Calculated properties

BiIn3Te2(001) surface (No. 139) / r²SCAN+rVV10 / E_surf: 0.45 J m⁻²
SrSn3Se4 (Cmmm), (100) surface / DFT-r2SCAN / E_surf: 0.22 J m⁻²
Hf5Te4(120) surface (No. 87) / DFT-r2SCAN / E_surf: 0.69 J m⁻²
CuPS(010) surface (No. 62) / r²SCAN+rVV10 / E_surf: 0.73 J m⁻²
GeTe3Y4(201) surface (No. 65) / r²SCAN+rVV10 / E_surf: 0.69 J m⁻²
perovskite CaO3Tc(001) surface / DFT-r2SCAN / E_surf: 1.61 J m⁻²
LaMgO6RuSr(010) surface (No. 7) / DFT-r2SCAN / E_surf: 1.44 J m⁻²
Ge4MnRh(110) surface (No. 140) / DFT-r2SCAN / E_surf: 0.69 J m⁻²
Al6Fe5Mn(106) surface (No. 123) / DFT-r2SCAN / E_surf: 1.61 J m⁻²
θ-Ni2Si(11-24) surface (No. 194), spin polarization neglected / DFT-PBEsol / E_surf: 2.13 J m⁻²
GeOPr(10-11) surface (No. 166) / DFT-r2SCAN (remark: may be polar) / E_surf: 0.97 J m⁻²
Ge2Hf2Ta(201) surface (No. 127) / DFT-r2SCAN / E_surf: 2.04 J m⁻²